First-principles data

Within DFT (r2SCAN), BaPtZn [P213] is found to have a net magnetic moment μ of 0.00 μB/atom.